crystal, symmetry, functional, remark, magnetic moment [μB per atom]
As2MnNi, P-3m1, r2SCAN meta-GGA, -, 0.00
LuScFe3Co, P213, r2SCAN meta-GGA, -, 1.13
AlH6Li2Na, P2_1/c, r2SCAN meta-GGA, -, 0.00
Ruddlesden–Popper Fe2Gd2O7Sr, P4_2/mnm, r2SCAN+U, -, 0.00
Na6Mn5S8, C2, r2SCAN meta-GGA, the magnetic order is undecided, 0.26
double perovskite Cl6Cs2InSb, -, r2SCAN+rVV10, -, 0.00
Ca5Rh6Ge6, Im-3m, r2SCAN meta-GGA, -, 0.00
BOs5SiTa2, Pmc2_1, DFT (PBE), -, 0.00
Ca7Ge, Cmcm, DFT (PBE), -, 0.00
Ni2O3, Pbcn, r2SCAN+U, -, 0.40
low-pressure BMg3N3, -, DFT (PBEsol), -, 0.00
Cr2O8UW, P2, r2SCAN meta-GGA, the magnetic order is undecided, 0.67
BrNZn2, Pna2_1, r2SCAN+rVV10, -, 0.00
BiCaIO2, P2_1/m, r2SCAN+rVV10, -, 0.00
NaMnO2, Cmcm, r2SCAN+rVV10, -, 0.00
AlF6KMg, Imma, DFT (PBE), -, 0.00
Al3Cr2Fe3O12, R-3, r2SCAN+U, -, 0.45
1T-S2V, -, r2SCAN meta-GGA, the magnetic order is undecided, 0.33
InGeTe3, P-31m, r2SCAN+rVV10, -, 0.00
Cl4Tc, Fdd2, r2SCAN+rVV10, -, 0.00
Hf2CO2, P-3m1, r2SCAN+rVV10, -, 0.00
Li4BaMgTe4, I-4m2, r2SCAN meta-GGA, -, 0.00
ThRu3Si2, P6/mmm, r2SCAN meta-GGA, -, 0.00
Rb2FeF4, I4/mmm, r2SCAN meta-GGA, -, 0.00